Relaxed structures from a DFT study of these cases:
- a regular As-As bond with added O near the interface of Al2O3 on As-terminated GaAs(001)
- a regular As-As bond near the interface of Al2O3 on As-terminated GaAs(001)

They can include metastable forms and reference structures, such as a clean host or a free molecule. Learned potentials proposed many of the starting structures, and made any amorphous part.

A periodic cell (Al56As56Ga48H4O79, charge -2), relaxed in r2SCAN:
243
Lattice="11.3358 0 0 0 11.3358 0 -0.0883 -0.3394 31.3893" pbc="T T T"
As 9.617 3.519 0.054
As 1.164 6.624 0.279
As 7.497 7.305 0.309
As 0.866 0.417 0.357
As 3.648 3.611 0.368
H 0.096 5.56 0.486
As 10.312 10.052 0.592
As 4.826 10.181 0.762
As 6.539 0.627 0.928
Ga 8.575 5.329 1.42
Ga 11.165 2.58 1.622
Ga 2.711 5.367 1.744
Ga 5.383 2.728 1.811
Ga 0.046 8.128 1.844
Ga 5.894 8.23 1.897
Ga 2.733 11.081 1.903
Ga 8.568 11.008 2.087
As 7.073 4.047 3.038
As 4.234 6.83 3.093
As 9.835 6.751 3.142
As 1.302 3.937 3.168
As 4.107 1.226 3.316
As 9.927 1.241 3.296
As 1.431 9.564 3.291
As 7.143 9.607 3.46
Ga 5.652 5.423 4.533
Ga 8.422 2.662 4.603
Ga 11.272 5.385 4.588
Ga 2.703 2.646 4.701
Ga 8.556 8.137 4.742
Ga 2.878 8.175 4.659
Ga -0.009 11.075 4.659
Ga 5.612 11.115 4.684
As 7.048 1.22 6.039
As 4.212 4.063 6.017
As 1.394 6.789 6.022
As 1.348 1.183 6.1
As 9.854 4.028 6.052
As 7.025 6.794 6.072
As 4.225 9.661 6.07
As 9.925 9.662 6.081
Ga 5.615 2.639 7.443
Ga 11.258 2.615 7.507
Ga 2.814 5.45 7.498
Ga 8.46 5.42 7.493
Ga 0.03 8.256 7.458
Ga 5.656 8.269 7.503
Ga 2.808 11.111 7.469
Ga 8.474 11.117 7.47
As 9.899 6.876 8.84
As 4.21 1.22 8.852
As 9.854 1.203 8.926
As 1.374 4.041 8.901
As 7.03 4.019 8.876
As 4.214 6.886 8.924
As 1.41 9.696 8.866
As 7.053 9.725 8.901
Ga 2.804 2.618 10.312
Ga 8.394 2.618 10.349
Ga 5.663 5.457 10.312
Ga 11.299 5.505 10.309
Ga 8.518 8.298 10.283
Ga 2.827 8.363 10.347
Ga -0.006 11.104 10.291
Ga 5.611 11.175 10.317
As 1.405 1.178 11.711
As 4.258 4.022 11.704
As 9.815 4.111 11.669
As 7.072 6.92 11.679
As 1.381 6.957 11.713
As 9.928 9.701 11.699
As 6.997 1.205 11.789
As 4.224 9.793 11.773
Ga 11.216 2.618 12.975
Ga 2.879 5.543 13.024
Ga 5.773 8.426 13.129
Ga 8.4 10.989 13.124
Ga 8.455 5.552 13.166
Ga 0.002 8.371 13.221
Ga 2.816 -0.144 13.289
Ga 5.596 2.642 13.277
As 1.352 4.09 14.201
As 9.799 1.215 14.355
As 4.281 6.993 14.414
As 7.01 4.159 14.592
As 9.86 6.989 14.621
As 1.363 9.828 14.717
As 6.946 9.852 14.665
As 4.079 1.378 14.815
Ga 0.015 5.398 15.682
Ga 8.469 2.626 15.844
Ga 11.219 0.091 15.998
Ga 2.513 2.914 15.962
Ga 5.493 5.56 16.013
Ga 3.021 8.468 15.955
Ga 8.444 8.485 16.065
Ga 5.027 0.414 16.91
As 1.936 6.382 16.931
As 10.298 3.711 17.089
As 4.86 9.345 17.231
As 9.467 10.369 17.25
As 0.78 1.918 17.446
H 5.981 3.058 17.373
As 3.645 4.622 17.387
As 7.222 6.699 17.489
As 6.934 1.883 17.634
H 1.326 6.561 18.305
Al 8.841 5.126 18.538
O 4.042 0.773 18.584
Al 4.305 10.408 19.345
Al 10.035 9.829 19.457
O 9.825 6.003 19.686
Al 6.406 7.46 19.694
O 10.917 8.299 19.931
O 8.354 4.108 19.981
O 2.552 10.317 20.068
Al 4.416 1.625 20.153
O 5.163 8.774 20.248
O 8.414 9.98 20.226
O 5.616 0.155 20.291
O 5.405 3.191 20.266
O 5.107 6.256 20.301
O 2.247 7.461 20.251
O 2.66 1.963 20.374
Al 7.24 2.818 20.351
Al 1.225 9.053 20.379
O 0.059 10.615 20.493
Al 1.515 0.529 20.599
O 8.366 1.387 20.578
Al 7.326 -0.053 20.655
O 0.365 4.57 20.668
Al 3.971 7.574 20.695
O 0.267 1.891 20.755
O 2.809 4.656 20.759
Al 1.544 5.885 20.81
O 7.801 7.587 20.788
Al 9.902 4.626 20.935
Al 4.562 4.675 20.865
Al 9.645 7.319 20.886
Al 1.541 3.219 20.987
Al 10.008 1.545 21.367
Al 7.931 9.03 21.914
O 9.723 3.17 22.097
O 4.446 1.604 22.198
O 9.744 5.945 22.152
O 9.67 8.74 22.19
O 1.114 9.005 22.168
O 7.013 2.854 22.275
O 7.325 10.695 22.332
O 1.846 0.518 22.405
Al 10.952 10.012 22.417
O 1.341 6.337 22.546
O 3.799 7.606 22.458
O 10.155 0.289 22.582
O 4.808 4.573 22.646
Al 5.379 2.864 22.922
O 1.527 3.389 22.956
Al 2.125 7.892 23.039
Al 3.564 0.375 23.09
O 6.715 8.329 23.142
O 4.016 10.096 23.096
Al 4.994 8.739 23.204
Al 8.451 2.934 23.285
Al 1.41 1.727 23.636
Al 1.329 5.01 23.718
Al 7.465 0.032 23.948
Al 9.537 5.804 23.864
O 8.537 1.456 24.208
O 11.17 10.174 24.216
O 8.45 4.387 24.265
Al 10.035 0.319 24.525
O 5.886 0.391 24.492
Al 4.631 4.976 24.457
O 8.76 7.263 24.455
O 2.837 1.115 24.572
O -0.011 1.676 24.642
O 5.198 3.224 24.64
O 2.824 5.542 24.577
O 11.097 5.281 24.656
O 2.097 8.439 24.736
O 8.695 10.307 24.696
Al 6.797 7.538 24.791
O 5.023 8.162 24.91
O 6.262 5.819 24.983
Al 9.158 8.751 25.361
Al 0.774 9.45 25.442
Al 7.504 4.745 25.733
Al 3.598 8.75 25.767
Al 5.519 0.027 26.12
Al 2.746 0.471 26.246
O 4.057 10.382 26.232
O 7.591 8.372 26.268
O 10.738 8.595 26.318
Al -0.036 1.892 26.421
Al 4.939 3.118 26.382
O 4.157 4.68 26.387
Al 2.808 5.787 26.405
O 10.225 0.471 26.543
Al 10.812 5.03 26.484
O 8.941 5.492 26.538
O 1.598 10.495 26.483
O 4.486 1.419 26.833
O 1.693 1.895 26.84
O 6.62 3.646 26.861
O 1.178 5.439 26.924
O 3.259 7.461 26.947
O 6.921 -0.213 27.042
O 10.575 3.379 26.988
Al 7.679 8.355 28
Al 11.086 8.577 28.118
Al 10.29 0.23 28.299
Al 8.8 5.586 28.308
O 10.532 5.512 28.525
O 7.401 6.67 28.485
Al 1.771 2.328 28.593
O 3.594 2.973 28.616
O 1.056 7.517 28.614
O 9.374 8.521 28.643
Al 6.911 0.035 28.735
Al 6.798 3.482 28.669
Al 2.962 7.594 28.737
O 0.113 10.221 28.737
Al 4.401 1.321 28.751
O 11.172 1.682 28.757
O 8.461 3.962 28.847
Al 1.036 5.641 28.822
O 2.614 0.744 29.011
O 6.215 1.857 28.969
Al 10.508 3.429 29.017
O 2.906 5.771 29.011
O 5.105 -0.3 29.079
O 8.769 -0.071 29.171
O 0.987 3.838 29.165
O 5.65 4.77 29.319
O 4.815 7.701 29.316
O 7.076 9.435 29.294
O 2.908 9.313 29.371
Al 1.707 10.638 29.519
Al 3.901 4.388 29.636
Al 6.093 6.479 29.731
Al 4.709 9.465 29.77
Al 8.781 9.628 30
H 6.821 0.481 30.862

A periodic cell (Al56As56Ga48H4O79, charge -1, net moment 1 μB), relaxed in r2SCAN:
243
Lattice="11.3358 0 0 0 11.3358 0 -0.0883 -0.3394 31.3893" pbc="T T T"
As 9.641 3.445 0.05
As 3.666 3.517 0.248
As 1.162 6.525 0.279
As 7.55 7.273 0.298
As 0.9 0.382 0.379
H 0.094 5.466 0.501
As 10.349 9.998 0.544
As 4.878 10.126 0.735
As 6.588 0.564 0.923
Ga 8.598 5.255 1.402
Ga 11.191 2.492 1.616
Ga 5.404 2.659 1.75
Ga 2.736 5.246 1.695
Ga 0.067 8.047 1.824
Ga 5.926 8.15 1.875
Ga 2.785 10.995 1.887
Ga 8.611 10.912 2.079
As 7.106 3.939 3.011
As 9.872 6.649 3.126
As 4.276 6.704 3.051
As 1.352 3.817 3.152
As 4.159 1.138 3.287
As 9.976 1.132 3.295
As 1.479 9.458 3.258
As 7.182 9.505 3.447
Ga 5.689 5.295 4.51
Ga 8.453 2.537 4.585
Ga 11.311 5.26 4.564
Ga 2.913 8.036 4.621
Ga 0.043 10.944 4.644
Ga 2.748 2.514 4.692
Ga 8.586 8.013 4.726
Ga 5.65 11.003 4.666
As 7.102 1.076 6.032
As 4.272 3.912 6.006
As 9.903 3.884 6.036
As 1.447 6.64 6.002
As 4.274 9.51 6.039
As 1.419 1.02 6.091
As 7.075 6.644 6.056
As 9.985 9.51 6.062
Ga 5.673 2.479 7.439
Ga 0.076 8.084 7.444
Ga 8.533 10.951 7.445
Ga 11.312 2.442 7.473
Ga 2.861 5.277 7.475
Ga 8.505 5.263 7.487
Ga 5.699 8.107 7.475
Ga 2.869 10.929 7.473
As 9.964 6.69 8.846
As 4.303 1.021 8.853
As 9.925 1.017 8.902
As 1.436 3.84 8.874
As 7.095 3.843 8.886
As 4.278 6.694 8.898
As 1.467 9.495 8.869
As 7.132 9.527 8.875
Ga 2.866 2.403 10.281
Ga 8.494 2.434 10.33
Ga 0.014 5.268 10.291
Ga 5.703 5.265 10.314
Ga 2.872 8.113 10.328
Ga 8.573 8.1 10.287
Ga 0.043 10.9 10.28
Ga 5.736 10.971 10.306
As 1.458 0.971 11.682
As 4.297 3.804 11.691
As 9.903 3.882 11.709
As 1.44 6.67 11.709
As 7.168 6.67 11.695
As 9.982 9.499 11.721
As 4.303 9.562 11.697
As 7.142 1.01 11.791
Ga -0.026 2.383 13.023
Ga 5.784 8.158 13.044
Ga 2.86 5.21 13.079
Ga 5.695 2.438 13.207
Ga 8.512 5.267 13.238
Ga 0.021 8.053 13.169
Ga 2.899 10.95 13.172
Ga 8.637 10.935 13.195
As 4.394 6.645 14.341
As 1.396 3.753 14.406
As 1.499 9.454 14.543
As 7.186 9.493 14.521
As 10.088 1.01 14.59
As 4.254 1.055 14.643
As 7.108 3.818 14.679
As 9.966 6.674 14.669
Ga 3 7.981 15.781
Ga 11.273 4.992 15.929
Ga 5.784 10.944 15.929
Ga 2.786 2.546 16.029
Ga 5.571 5.276 15.995
Ga 8.6 2.353 16.078
Ga 8.597 8.186 16.103
Ga 0.302 10.943 16.073
As 1.999 6.008 16.956
As 4.512 9.248 17.142
As 9.642 10.114 17.121
As 3.79 4.333 17.422
As 7.08 0.984 17.515
As 10.106 3.595 17.522
As 7.041 6.735 17.478
H 5.981 2.067 17.605
As 1.753 0.973 17.667
O 3.45 0.401 18.053
H 1.627 6.408 18.363
Al 8.648 5.229 18.588
Al 4.076 10.519 19.216
Al 9.945 9.899 19.424
O 9.685 6.142 19.679
Al 6.289 7.57 19.67
O 10.815 8.388 19.954
O 5.283 0.397 20.078
O 5.054 8.937 20.101
O 8.315 10.199 20.111
O 2.455 10.354 20.095
O 8.13 4.368 20.16
O 2.144 7.57 20.207
Al 7.153 0.183 20.282
O 5.002 6.408 20.308
Al 1.373 0.653 20.383
O 2.651 2.073 20.352
Al 1.106 9.138 20.373
O 11.275 10.724 20.443
O 5.399 3.358 20.468
O 8.151 1.656 20.599
Al 4.38 1.877 20.554
Al 3.869 7.75 20.629
O 0.168 2.043 20.668
O 0.294 4.704 20.65
O 7.684 7.796 20.74
O 2.774 4.753 20.784
Al 1.5 5.986 20.785
Al 7.153 3.136 20.856
Al 9.826 4.799 20.925
Al 9.519 7.463 20.892
Al 1.473 3.344 20.961
Al 4.528 4.873 21.108
Al 9.889 1.709 21.305
Al 7.801 9.282 21.813
O 9.607 3.321 22.092
O 9.529 8.954 22.138
O 7.141 10.955 22.136
O 9.668 6.107 22.159
O 0.993 9.117 22.157
O 1.685 0.642 22.283
O 4.37 1.693 22.352
O 3.689 7.826 22.379
Al 10.858 10.18 22.369
O 10.042 0.454 22.529
O 1.28 6.437 22.511
O 6.919 2.94 22.65
O 4.794 4.966 22.798
O 1.445 3.495 22.9
Al 3.314 0.4 22.983
Al 2.023 7.992 22.994
O 4.082 10.278 23.129
O 6.66 8.552 23.151
Al 4.912 8.828 23.214
Al 8.501 3.095 23.447
Al 5.467 2.379 23.534
Al 1.304 1.846 23.567
Al 1.29 5.117 23.686
Al 7.519 0.208 23.757
Al 9.503 5.968 23.877
O 11.161 10.376 24.18
O 8.576 1.583 24.272
O 6.005 0.87 24.423
O 8.477 4.546 24.393
Al 10.015 0.453 24.546
O 2.709 1.164 24.484
Al 4.591 5.139 24.526
O 8.729 7.416 24.463
O 11.265 1.844 24.619
O 11.067 5.402 24.626
O 2.704 5.649 24.607
O 8.639 10.439 24.597
O 2.029 8.54 24.667
O 4.913 3.367 24.842
Al 6.725 7.687 24.795
O 4.907 8.226 24.893
O 6.287 5.972 25.067
Al 9.098 8.906 25.346
Al 0.747 9.575 25.387
Al 3.493 8.971 25.753
Al 7.496 4.937 25.857
O 4.194 10.569 26.038
Al 5.583 0.299 26.053
Al 2.812 0.567 26.171
O 7.543 8.541 26.262
O 10.71 8.773 26.285
Al -0.034 2.017 26.401
Al 10.802 5.131 26.429
Al 2.7 6.027 26.379
O 1.803 10.445 26.412
O 10.274 0.556 26.516
O 4.129 5.043 26.459
Al 4.718 3.396 26.645
O 9.005 5.652 26.641
O 4.461 1.532 26.805
O 1.7 1.931 26.803
O 6.538 3.825 26.923
O 3.142 7.689 26.946
O 6.976 0.025 26.966
O 10.603 3.5 26.979
O 1.089 5.637 26.973
Al 7.693 8.416 27.985
Al 11.104 8.704 28.094
Al 10.32 0.341 28.281
O 3.736 3.158 28.398
Al 8.837 5.672 28.423
Al 1.741 2.392 28.548
O 7.411 6.748 28.488
O 9.393 8.61 28.61
Al 6.936 0.145 28.679
Al 4.436 1.414 28.727
O 11.208 1.793 28.725
Al 6.791 3.582 28.702
O 1.026 7.641 28.683
Al 2.949 7.723 28.739
O 0.169 10.355 28.676
O 10.532 5.517 28.784
O 8.452 4.035 28.88
Al 1.025 5.758 28.906
O 5.131 -0.221 29.011
O 2.654 0.9 29.037
O 6.226 1.942 28.982
O 2.898 5.911 29.044
O 8.8 0.023 29.133
Al 10.554 3.56 29.087
O 1.077 3.914 29.153
O 7.101 9.537 29.243
O 4.835 7.796 29.278
O 5.642 4.871 29.361
O 2.939 9.44 29.362
Al 1.745 10.757 29.527
Al 3.889 4.498 29.598
Al 6.095 6.571 29.728
Al 4.753 9.553 29.73
Al 8.803 9.728 29.958
H 6.878 0.397 30.855

A periodic cell (Al56As56Ga48H4O79, charge -1, net moment 1 μB), relaxed in r2SCAN:
243
Lattice="11.3358 0 0 0 11.3358 0 -0.0883 -0.3394 31.3893" pbc="T T T"
As 9.636 3.46 0.052
As 3.654 3.521 0.26
As 1.142 6.526 0.276
As 7.548 7.29 0.299
As 0.887 0.387 0.382
H 0.076 5.468 0.511
As 10.335 10.006 0.54
As 4.872 10.135 0.733
As 6.581 0.573 0.921
Ga 8.592 5.267 1.404
Ga 11.184 2.501 1.618
Ga 2.725 5.255 1.696
Ga 5.398 2.665 1.754
Ga 0.057 8.055 1.82
Ga 5.919 8.16 1.874
Ga 2.779 11.002 1.887
Ga 8.601 10.921 2.078
As 7.1 3.948 3.011
As 4.27 6.712 3.049
As 9.866 6.657 3.128
As 1.345 3.825 3.155
As 4.153 1.144 3.288
As 9.969 1.138 3.294
As 1.472 9.464 3.255
As 7.176 9.512 3.448
Ga 5.683 5.302 4.509
Ga 8.448 2.545 4.584
Ga 11.305 5.267 4.566
Ga 2.907 8.043 4.62
Ga 0.038 10.951 4.642
Ga 2.743 2.521 4.692
Ga 8.58 8.021 4.727
Ga 5.644 11.01 4.667
As 7.098 1.082 6.031
As 4.269 3.917 6.006
As 9.899 3.89 6.036
As 1.444 6.645 6.002
As 4.269 9.515 6.038
As 1.416 1.025 6.091
As 7.07 6.649 6.056
As 9.982 9.516 6.062
Ga 5.67 2.484 7.438
Ga 0.073 8.089 7.444
Ga 8.53 10.957 7.444
Ga 11.309 2.446 7.471
Ga 2.858 5.283 7.474
Ga 8.502 5.268 7.486
Ga 5.695 8.112 7.475
Ga 2.866 10.934 7.471
As 9.963 6.692 8.845
As 4.303 1.024 8.852
As 9.923 1.021 8.902
As 1.435 3.843 8.873
As 7.095 3.846 8.886
As 4.276 6.698 8.898
As 1.467 9.498 8.868
As 7.131 9.531 8.873
Ga 2.866 2.406 10.278
Ga 8.494 2.437 10.33
Ga 0.013 5.27 10.29
Ga 5.703 5.269 10.311
Ga 2.871 8.116 10.329
Ga 8.572 8.103 10.285
Ga 0.043 10.904 10.277
Ga 5.736 10.975 10.304
As 1.46 0.973 11.68
As 4.3 3.805 11.688
As 9.905 3.884 11.71
As 1.441 6.67 11.708
As 7.169 6.672 11.692
As 9.984 9.5 11.717
As 4.306 9.564 11.696
As 7.143 1.011 11.79
Ga -0.023 2.383 13.023
Ga 5.787 8.159 13.043
Ga 2.865 5.21 13.075
Ga 5.698 2.44 13.205
Ga 8.512 5.269 13.236
Ga 0.021 8.053 13.166
Ga 8.642 10.935 13.192
Ga 2.902 10.953 13.169
As 4.4 6.643 14.34
As 1.405 3.752 14.403
As 1.504 9.452 14.536
As 7.191 9.493 14.519
As 10.094 1.006 14.588
As 4.256 1.058 14.641
As 7.112 3.818 14.678
As 9.964 6.677 14.668
Ga 3.005 7.982 15.777
Ga 11.279 4.995 15.916
Ga 5.793 10.95 15.92
Ga 2.787 2.544 16.033
Ga 5.575 5.274 15.997
Ga 8.607 2.352 16.072
Ga 8.597 8.188 16.109
Ga 0.312 10.936 16.068
As 1.998 6.015 16.952
As 4.527 9.248 17.128
As 9.656 10.107 17.126
As 3.788 4.34 17.425
As 7.091 0.98 17.508
As 10.126 3.591 17.508
As 7.041 6.726 17.491
H 5.992 2.064 17.598
As 1.762 0.963 17.666
O 3.463 0.403 18.073
H 1.621 6.417 18.358
Al 8.67 5.222 18.574
Al 4.076 10.48 19.205
Al 9.957 9.876 19.427
O 9.693 6.133 19.681
Al 6.306 7.519 19.706
O 10.832 8.366 19.961
O 5.295 0.34 20.064
O 8.151 4.343 20.129
O 5.051 8.864 20.1
O 8.323 10.163 20.11
O 2.457 10.329 20.08
O 2.168 7.541 20.226
Al 7.164 0.146 20.288
O 2.653 2.06 20.323
Al 1.384 0.631 20.381
O 5.418 3.3 20.404
O 5.044 6.339 20.405
Al 1.121 9.115 20.376
O -0.051 10.703 20.446
Al 4.383 1.825 20.503
O 8.177 1.619 20.574
O 0.306 4.683 20.633
O 0.178 2.021 20.657
Al 3.89 7.684 20.67
Al 7.178 3.097 20.8
O 2.785 4.733 20.8
Al 1.504 5.963 20.789
O 7.695 7.768 20.77
Al 9.837 4.783 20.918
Al 9.531 7.447 20.903
Al 1.476 3.319 20.953
Al 4.538 4.771 21.099
Al 9.903 1.69 21.297
Al 7.806 9.264 21.835
O 9.628 3.306 22.076
O 9.539 8.936 22.145
O 7.143 10.94 22.129
O 9.68 6.086 22.163
O 1.006 9.1 22.159
O 1.709 0.633 22.274
O 4.368 1.704 22.305
O 3.707 7.754 22.423
Al 10.869 10.163 22.366
O 10.061 0.44 22.523
O 1.275 6.415 22.512
O 6.95 2.951 22.587
O 4.797 4.585 22.825
O 1.437 3.481 22.894
Al 3.351 0.421 22.987
Al 2.024 7.966 23
O 4.04 10.253 23.078
O 6.641 8.54 23.158
Al 4.897 8.827 23.237
Al 5.386 2.627 23.415
Al 8.503 3.098 23.418
Al 1.3 1.827 23.551
Al 7.465 0.256 23.744
Al 1.277 5.097 23.688
Al 9.498 5.966 23.883
O 8.577 1.591 24.248
O 11.141 10.351 24.183
O 5.965 0.964 24.365
O 8.458 4.545 24.374
Al 9.994 0.444 24.517
O 2.708 1.176 24.478
O 8.719 7.417 24.461
O 11.261 1.826 24.601
Al 4.566 5.093 24.56
O 11.062 5.395 24.636
O 2.723 5.629 24.583
O 8.602 10.453 24.574
O 2.008 8.496 24.672
Al 6.698 7.695 24.807
O 4.909 3.355 24.923
O 4.888 8.251 24.92
O 6.254 5.961 25.021
Al 9.081 8.923 25.326
Al 0.736 9.548 25.382
Al 7.472 4.929 25.838
Al 3.456 9.024 25.774
Al 5.58 0.383 25.994
O 4.216 10.612 25.991
Al 2.824 0.572 26.159
O 7.534 8.544 26.26
O 10.693 8.774 26.288
Al -0.045 2.01 26.374
Al 2.698 6.06 26.363
O 1.86 10.391 26.373
O 10.27 0.549 26.509
O 4.116 5.066 26.481
Al 10.795 5.136 26.451
O 8.977 5.641 26.621
Al 4.7 3.413 26.7
O 4.437 1.547 26.826
O 1.679 1.899 26.809
O 6.957 0.081 26.933
O 6.528 3.856 26.95
O 10.602 3.491 26.97
O 1.098 5.643 26.959
O 3.136 7.71 26.954
Al 7.687 8.416 27.981
Al 11.093 8.705 28.097
Al 10.311 0.342 28.274
O 3.729 3.172 28.413
Al 8.821 5.671 28.401
O 7.402 6.75 28.485
Al 6.921 0.159 28.647
Al 1.71 2.382 28.553
O 9.383 8.617 28.615
Al 4.424 1.418 28.732
O 11.189 1.792 28.742
Al 6.789 3.59 28.72
O 10.528 5.525 28.719
O 1.017 7.643 28.684
Al 2.944 7.728 28.747
O 0.174 10.361 28.661
O 8.457 4.036 28.885
Al 1.024 5.761 28.895
O 5.124 -0.215 29.006
O 6.217 1.951 28.987
O 8.785 0.028 29.116
O 2.641 0.907 29.053
Al 10.537 3.558 29.077
O 1.059 3.917 29.143
O 2.89 5.92 29.066
O 7.085 9.545 29.225
O 4.83 7.801 29.283
O 5.639 4.877 29.384
O 2.935 9.446 29.367
Al 1.738 10.76 29.538
Al 3.882 4.507 29.619
Al 6.091 6.58 29.734
Al 4.754 9.559 29.727
Al 8.783 9.739 29.953
H 6.871 0.402 30.853

A periodic cell (Al56As56Ga48H4O79, charge -1, net moment 1 μB), relaxed in r2SCAN:
243
Lattice="11.3358 0 0 0 11.3358 0 -0.0883 -0.3394 31.3893" pbc="T T T"
As 9.64 3.45 0.048
As 3.66 3.529 0.248
As 1.16 6.536 0.276
As 7.541 7.275 0.304
As 0.892 0.386 0.375
H 0.09 5.477 0.488
As 10.341 10.004 0.548
As 4.868 10.131 0.731
As 6.576 0.57 0.921
Ga 8.588 5.258 1.401
Ga 11.179 2.498 1.623
Ga 2.725 5.255 1.695
Ga 5.391 2.665 1.751
Ga 0.057 8.051 1.825
Ga 5.912 8.154 1.874
Ga 2.772 11 1.887
Ga 8.595 10.919 2.079
As 7.09 3.948 3.013
As 4.258 6.716 3.057
As 9.856 6.656 3.127
As 1.336 3.828 3.154
As 4.141 1.146 3.287
As 9.957 1.14 3.298
As 1.462 9.468 3.262
As 7.162 9.512 3.449
Ga 5.67 5.305 4.512
Ga 8.432 2.546 4.589
Ga 11.291 5.27 4.568
Ga 2.892 8.047 4.628
Ga 0.021 10.953 4.649
Ga 2.727 2.523 4.694
Ga 8.566 8.021 4.728
Ga 5.625 11.011 4.669
As 7.074 1.087 6.034
As 4.246 3.925 6.009
As 9.879 3.897 6.042
As 1.42 6.655 6.009
As 4.244 9.526 6.05
As 1.392 1.035 6.096
As 7.051 6.656 6.06
As 9.958 9.522 6.067
Ga 5.641 2.489 7.441
Ga 8.499 10.962 7.449
Ga 11.284 2.455 7.481
Ga 2.833 5.293 7.478
Ga 8.476 5.274 7.495
Ga 0.046 8.099 7.453
Ga 5.674 8.123 7.48
Ga 2.831 10.944 7.484
As 4.268 1.037 8.862
As 9.885 1.031 8.907
As 1.407 3.859 8.88
As 7.06 3.853 8.891
As 4.245 6.718 8.9
As 9.929 6.709 8.855
As 1.421 9.517 8.887
As 7.101 9.544 8.888
Ga 2.832 2.421 10.289
Ga 8.453 2.441 10.339
Ga -0.017 5.289 10.295
Ga 5.666 5.284 10.309
Ga 2.843 8.142 10.334
Ga 8.539 8.118 10.306
Ga -0.022 10.914 10.303
Ga 5.693 10.984 10.317
As 1.41 0.99 11.681
As 4.266 3.833 11.694
As 9.861 3.901 11.7
As 1.408 6.701 11.705
As 7.129 6.683 11.699
As 4.271 9.581 11.721
As 7.1 1.013 11.809
As 9.917 9.514 11.771
Ga 11.248 2.394 13.017
Ga 2.828 5.249 13.076
Ga 5.735 8.148 13.072
Ga 5.696 2.491 13.2
Ga 8.488 5.293 13.237
Ga 0.011 8.082 13.189
Ga 2.829 10.962 13.176
Ga 8.517 10.918 13.28
As 1.306 3.829 14.362
As 4.329 6.671 14.373
As 10.023 1.021 14.585
As 4.117 1.207 14.574
As 7.086 9.42 14.624
As 1.482 9.475 14.584
As 7.09 3.854 14.687
As 9.943 6.697 14.663
Ga 11.264 5.056 15.934
Ga 3.086 8.138 15.872
Ga 2.69 2.682 15.971
Ga 5.555 5.308 16
Ga 8.588 2.395 16.076
Ga 8.577 8.153 16.131
Ga 0.248 10.977 16.058
Ga 5.026 0.13 16.506
As 1.996 6.105 16.956
As 4.921 9.147 17.066
As 9.594 10.134 17.11
As 3.747 4.387 17.415
As 10.199 3.541 17.506
As 7.13 6.612 17.494
As 1.751 1.025 17.599
As 7.026 1.144 17.599
O 3.536 0.384 17.906
H 6.195 2.409 17.924
H 1.54 6.371 18.375
Al 8.735 5.156 18.581
Al 4.143 10.459 19.151
Al 9.97 9.899 19.399
Al 6.324 7.552 19.615
O 9.74 6.116 19.669
O 10.844 8.385 19.92
O 2.492 10.353 19.992
O 5.292 0.372 20.059
O 5.064 8.918 20.069
O 8.345 10.2 20.098
O 8.195 4.336 20.163
O 2.182 7.561 20.189
Al 7.186 0.184 20.264
Al 1.418 0.642 20.349
O 2.698 2.056 20.319
O 5.042 6.39 20.291
Al 1.143 9.13 20.327
O -0.015 10.718 20.405
O 5.438 3.344 20.466
O 8.199 1.642 20.615
Al 4.422 1.861 20.556
O 0.214 2.029 20.645
O 0.337 4.684 20.641
Al 3.906 7.721 20.616
O 7.712 7.793 20.704
Al 7.193 3.12 20.846
O 2.814 4.74 20.772
Al 1.536 5.973 20.758
Al 1.52 3.329 20.942
Al 9.874 4.785 20.931
Al 9.549 7.449 20.86
Al 4.569 4.861 21.099
Al 9.938 1.7 21.299
Al 7.831 9.27 21.789
O 9.668 3.308 22.101
O 9.697 6.102 22.147
O 9.564 8.941 22.11
O 1.042 9.117 22.115
O 7.165 10.943 22.122
O 1.736 0.628 22.252
O 4.409 1.683 22.348
Al 10.898 10.161 22.343
O 3.725 7.804 22.364
O 10.095 0.437 22.512
O 1.312 6.426 22.486
O 6.958 2.936 22.642
O 4.828 4.947 22.79
O 1.485 3.478 22.881
Al 3.356 0.387 22.973
Al 2.055 7.982 22.964
O 6.691 8.535 23.134
O 4.109 10.258 23.11
Al 4.944 8.81 23.2
Al 8.542 3.082 23.438
Al 1.337 1.827 23.54
Al 5.505 2.38 23.525
Al 7.547 0.195 23.741
Al 1.32 5.105 23.661
Al 9.53 5.959 23.863
O 11.195 10.351 24.159
O 8.614 1.563 24.251
O 6.038 0.866 24.412
O 8.508 4.534 24.385
Al 10.051 0.433 24.521
O 2.735 1.146 24.469
Al 4.617 5.129 24.516
O 8.755 7.405 24.453
O -0.034 1.824 24.597
O 11.097 5.391 24.605
O 2.73 5.634 24.591
O 2.055 8.518 24.641
O 8.67 10.424 24.579
O 4.941 3.358 24.837
Al 6.752 7.677 24.783
O 4.934 8.217 24.882
O 6.314 5.961 25.058
Al 9.124 8.894 25.335
Al 0.776 9.55 25.368
Al 3.513 8.967 25.738
Al 7.523 4.926 25.847
Al 5.612 0.296 26.041
O 4.228 10.562 26.02
Al 2.839 0.55 26.155
O 7.571 8.531 26.254
O 10.736 8.762 26.272
Al -0.006 2.006 26.376
Al 10.828 5.118 26.407
Al 2.721 6.02 26.362
O 1.845 10.413 26.387
O 10.306 0.544 26.5
O 4.15 5.035 26.45
Al 4.741 3.389 26.639
O 9.032 5.643 26.63
O 4.483 1.524 26.795
O 1.723 1.906 26.796
O 6.561 3.818 26.916
O 3.162 7.681 26.931
O 7.003 0.022 26.957
O 10.633 3.488 26.956
O 1.109 5.629 26.959
Al 7.717 8.409 27.978
Al 11.127 8.7 28.081
Al 10.342 0.339 28.267
O 3.756 3.149 28.391
Al 8.861 5.662 28.411
Al 1.758 2.381 28.541
O 7.437 6.742 28.487
O 9.418 8.608 28.601
Al 6.957 0.137 28.67
Al 4.455 1.405 28.717
O 11.225 1.789 28.722
Al 6.811 3.575 28.695
O 1.045 7.633 28.669
Al 2.966 7.718 28.725
O 0.192 10.352 28.663
O 10.553 5.505 28.782
O 8.474 4.025 28.866
Al 1.044 5.751 28.892
O 5.15 -0.231 28.998
O 2.673 0.894 29.04
O 6.244 1.934 28.975
O 2.915 5.907 29.039
O 8.822 0.024 29.12
Al 10.574 3.553 29.086
O 1.097 3.907 29.143
O 7.128 9.536 29.233
O 4.853 7.796 29.265
O 5.661 4.864 29.353
O 2.95 9.434 29.354
Al 1.759 10.754 29.529
Al 3.906 4.492 29.592
Al 6.111 6.568 29.719
Al 4.759 9.549 29.725
Al 8.827 9.73 29.944
H 6.87 0.4 30.853
